DFT results

According to hybrid DFT (HSE06), CuInSnTeSe3 (P1, triclinic) (+1.2% [010] uniaxial strain) has a unit cell dimension a of 5.915 angstrom, a cell length b of 5.784 angstrom, a unit cell dimension c of 7.059 angstrom, a density of 5.479 g/cm3, a ⟨d_NN⟩ of 2.529 angstrom and a d_min(Cu–first shell) of 2.474 angstrom.
At the DFT (r2SCAN) level, InBP2 (P3m1, trigonal) shows a unit cell dimension a of 3.646 angstrom, a unit cell dimension c of 12.61 angstrom, a density of 4.290 g/cm3 and a ⟨d_NN⟩ of 2.171 angstrom.
At the hybrid DFT (HSE06) level, Cd4HgS2Te3 (Cm, monoclinic) shows a unit cell dimension a of 23.17 angstrom, a cell length b of 4.455 angstrom, a unit cell dimension c of 6.264 angstrom, a density of 5.853 g/cm3, a ⟨d_NN⟩ of 2.640 angstrom and a conventional unit-cell parameter β of 105.7 degrees.
According to DFT (r2SCAN), dolomite-type MgCdC2O6 has a unit cell dimension a of 4.795 angstrom, a unit cell dimension c of 15.53 angstrom, a density of 4.135 g/cm3, a ⟨d_NN⟩ of 1.472 angstrom, a d_min(Mg–first shell) of 2.075 angstrom and a first-shell Mg bond distance (max.) of 2.075 angstrom. As measured, MgCdC2O6 (R-3) has a = 4.777, c = 15.641 Å (dolomite type).